DFT results

1. alpha-quartz SiO<sub>2</sub> (P3<sub>2</sub>21, #154), substitutional Ga on the Si site next to the H interstitial, overall spin moment 1 μB when the defect charge is -1, 0 μB when it is -2, metastable arrangement when it is -2: r²SCAN (remark: it has rearranged away from the named sites; one charge is never the lowest (negative U); the pair isn't bound at some charges; such energies were too low in their lab check) vertical photoionisation energy for electron release from charge state -2 3.05 eV, vertical transition energy for radiative hole capture, initial charge state -2 3.56 eV
2. Si-I, Te–vacancy pair, total spin moment of 1 μB in the -1 charge state and 0 μB in the -2 charge state: HISS (remark: it has rearranged away from the named sites; such values missed their lab check) vertical photoionisation energy for electron release from charge state -2 0.43 eV, vertical transition energy for radiative hole capture, initial charge state -2 0.99 eV
3. monoclinic HfO<sub>2</sub>, substitutional Tc on the Hf site, total spin moment of 0 μB in the +3 charge state and 1 μB in the +2 charge state: r²SCAN (remark: the host also self-traps holes; such energies were too low in their lab check) vertical excitation energy from the VBM to the defect level, initial charge state +3 0.79 eV
4. zinc-blende Si<sub>0.5</sub>Ge<sub>0.5</sub>, substitutional Ga on the Si site next to a Si monovacancy, alloy with ordered site occupancy, spin-only moment 1 μ_B at charge state -2, 0 μ_B at charge state -3: HISS (remark: the same atoms are lower as another defect; the pair isn't bound at some charges; such values missed their lab check) vertical photoionisation energy for electron release from charge state -3 0.23 eV, vertical transition energy for radiative hole capture, initial charge state -3 1.12 eV
5. β-Si3N4 (P63/m), As on N's site, on the N site with 3 Si neighbours at a mean 1.74 Å, net spin 1 μB at charge -3 and 0 μB at charge -4: r²SCAN (remark: it has rearranged away from the named sites; one charge is never the lowest (negative U); an unsure charge correction; such energies were too low in their lab check) vertical photoionisation energy for electron release from charge state -4 1.52 eV, vertical transition energy for radiative hole capture, initial charge state -4 3.47 eV
6. hexagonal La<sub>2</sub>O<sub>3</sub> (P-3m1, #164), substitutional Zr on the La site, total spin moment of 1 μB in the 0 charge state and 0 μB in the -1 charge state: DD-r2SCAN (remark: such values missed their lab check) vertical photoionisation energy for electron release from charge state -1 1.56 eV
7. InGaZnO4 (P2/m), Sn on Ga's site next to interstitial H, with its cations ordered, net spin 1 μB at charge +1 and 0 μB at charge 0, in a metastable form at charge 0: HISS (remark: one charge is never the lowest (negative U); the pair isn't bound at some charges; such values missed their lab check) vertical photoionisation energy for electron release from charge state 0 2.44 eV, vertical transition energy for radiative hole capture, initial charge state 0 1.61 eV
8. beta-Ga2O3 (C2/m), interstitial C, net spin 0 μB at charge 0 and 1 μB at charge -1, in a metastable form at charge 0: r²SCAN (remark: a lower electronic state was found; such energies were too low in their lab check) vertical photoionisation energy for electron release from charge state -1 1.86 eV
9. monoclinic ZrO<sub>2</sub>, substitutional Os on the Zr site, total spin moment of 1 μB in the +3 charge state and 2 μB in the +2 charge state: r²SCAN (remark: the host also self-traps holes; such energies were too low in their lab check) vertical excitation energy from the VBM to the defect level, initial charge state +3 0.98 eV
10. 4H-SiC, substitutional Mg on the Si site next to a C monovacancy, hexagonal (h) C site and quasicubic (k) Si site, spin moment 1 μB (q = -1) and 0 μB (q = -2), metastable at q = -1: HISS (remark: such values missed their lab check) vertical photoionisation energy for electron release from charge state -2 0.95 eV, vertical transition energy for radiative hole capture, initial charge state -2 2.73 eV
11. bixbyite In<sub>2</sub>O<sub>3</sub> (Ia-3, #206), substitutional Bi on the In site, In site type: 6 × O at mean 2.19 Å, spin polarization 0 μB at q = +2 and 1 μB at q = +1, metastable minimum used for q = +2: r²SCAN (remark: such energies were too low in their lab check) vertical photoionisation energy for electron release from charge state +1 1.54 eV
12. alpha-Al<sub>2</sub>O<sub>3</sub>, substitutional Ru on the Al site, total spin moment of 1 μB in the -4 charge state and 0 μB in the -5 charge state: HSE06 (remark: one charge is never the lowest (negative U); an unsure charge correction; such energies were too low in their lab check) vertical photoionisation energy for electron release from charge state -5 1.88 eV, vertical transition energy for radiative hole capture, initial charge state -5 6.23 eV
13. wurtzite GaN (P6<sub>3</sub>mc, #186), substitutional B on the Ga site next to a Ga monovacancy, total spin moment of 1 μB in the -2 charge state and 0 μB in the -3 charge state: r²SCAN (remark: such energies were too low in their lab check) vertical photoionisation energy for electron release from charge state -3 0.95 eV, vertical transition energy for radiative hole capture, initial charge state -3 1.42 eV
14. Si2N2O (Cmc21), vacancy of O, net spin 1 μB at charge -1 and 0 μB at charge -2: HSE06 (remark: a lower electronic state was found; such energies were too low in their lab check) vertical photoionisation energy for electron release from charge state -2 2.02 eV, vertical transition energy for radiative hole capture, initial charge state -2 4.58 eV
15. ordered Hf<sub>0.5</sub>Zr<sub>0.5</sub>O<sub>2</sub> (Pc, #7), H interstitial, total spin moment of 0 μB in the +1 charge state and 1 μB in the 0 charge state: DD-r2SCAN (remark: one charge is never the lowest (negative U); such values missed their lab check) vertical photoionisation energy for electron release from charge state 0 1.96 eV
16. HfSiO<sub>4</sub> (I4<sub>1</sub>/amd, #141), substitutional P on the Si site, total spin moment of 1 μB in the -4 charge state and 0 μB in the -5 charge state: r²SCAN (remark: it has rearranged away from the named sites; one charge is never the lowest (negative U); an unsure charge correction; such energies were too low in their lab check) vertical photoionisation energy for electron release from charge state -5 2.14 eV, vertical transition energy for radiative hole capture, initial charge state -5 3.85 eV